DFT results

According to r2SCAN meta-GGA, SnSi₅ [#156] has a calculated band gap of 0.0 eV.
According to r2SCAN meta-GGA, Pr₂Cd₆O₈(O₂) [#12] (remark: 4f levels left out) has a calculated band gap of 0.8 eV.
According to HSE06 hybrid DFT, K7LiSi8 [Pa-3] has a calculated band gap of 2.3 eV.
According to HSE06 hybrid DFT, Ag2CdAt4 [I-42m] has a calculated band gap of 1.8 eV.